First-principles data

formula  symmetry  case  method  remark  result  measured
VB  -  thin film exposing the (001) face, t ≈ 9 Å, outermost V atoms replaced with Ta  PBEsol  -  D(E) averaged from about 0.2 eV below to about 0.2 eV above E_F 0.363 states/eV per atom  -
AlScO3  R32, No. 155  fluorine-for-oxygen substitution (next to 2 Al and 2 Sc), 1/24 substitution  PBE  doubtful: the moment doesn't fit the electron count, so bands are partly filled on this k-mesh  net spin magnetic moment per cell 0.890 μB; largest atomic spin magnetic moment 0.079 μB  -
ReSTe  F-43m, No. 216  -  PBE  doubtful: the gap is so narrow that the bands may be crossed or inverted  theoretical direct band gap 0.694 eV  -
SnHfO4  Cmmm, No. 65  (1 0 0) face, d_slab = 6.8 Å  PBEsol  -  theoretical direct band gap 1.849 eV  -
Cu  Fm-3m, No. 225  (3 1 1) face, d_slab = 7.5 Å  LDA  -  D(E) averaged from about 0.2 eV below to about 0.2 eV above E_F 0.335 states/eV per atom  -
AlFe2Mn  Immm, No. 71  platinum-for-iron substitution, +0.75% biaxial strain in the (100) plane (cubic {110}), 1 in 16 substituted  r2SCAN  -  net spin magnetic moment per cell 28.03 μB; largest atomic spin magnetic moment 3.489 μB  -
Pb2Mg2Ba  P4/nmm, No. 129  -  PBE  doubtful: it includes the strain energy of another functional's geometry  heat of formation -0.36 eV/atom  -
wurtzite CdTe  -  manganese-for-cadmium substitution, 25% Mn-doped, under +1.6% (0001) epitaxial strain  PBEsol  -  a 4.642 Å; c lattice constant 7.293 Å; average of the 4 shortest interatomic distances from the doping site 2.747 Å; relative change in mean atomic volume -2.201 %  -
Al2PAs  R3m, No. 160  (11-20) face, d_slab = 7.9 Å  HSE06@PBE  -  theoretical direct band gap 2.334 eV  -
Zr3CN  R3c  F substituting for C, 1 in 6  r2SCAN+D3(BJ)-ATM  -  substitution energy E_sub -2.70 eV  -
SnGeO4  P2/c, No. 13  chlorine-for-oxygen substitution (next to 1 Ge and 2 Sn), 1/16 substitution  LDA  doubtful: it includes the strain energy of another functional's geometry  substitution energy E_sub 4.74 eV  -
L11 CuPt  -  (11-20) face, d_slab = 5.5 Å  MACE-MPA-0 (machine-learned potential)  -  surface energy per unit area 1.82 J m⁻²  -
hexagonal GaP  -  (10-10) face, d_slab = 13.4 Å  revPBE  -  surface energy per unit area 0.55 J m⁻²  GaP (F-43m): surface energy 2.6 J/m² (single crystal, (100) face, indentation bend fracture)
IrRu  P-6m2, No. 187  (11-20) face, d_slab = 5.4 Å  SevenNet-0 (machine-learned potential)  -  surface energy per unit area 2.75 J m⁻²  -
VHfO4  P-42_1m, No. 113  (1 0 0) face, d_slab = 7.0 Å  PBEsol  doubtful: differences from other cells or methods may come from unequal k-meshes, smearings or other settings  degree of spin polarisation around E_F 99.30 %  -
InAlO3  P63/mmc  (10-10) surface, 8.5 Å film  PBEsol  -  ionization potential 5.78 eV  -